First-principles data

When schafarzikite-type CoAs2O4 is calculated with r²SCAN+U, Reuss's bound at 300 K, the bulk modulus at 300 K (Reuss average, r2SCAN+U) is 60.7 GPa.
When LaNiO2(O2) (P-1) is calculated with r²SCAN+U, Reuss's bound at 300 K, the bulk modulus at 300 K (Reuss average, r2SCAN+U) is 103.8 GPa.
We ran r²SCAN+U, Reuss's bound at 300 K on CaCu3O4 (calcium copper oxide) (Pm-3n) and found that its bulk modulus at 300 K (Reuss average, r2SCAN+U) is 158.6 GPa.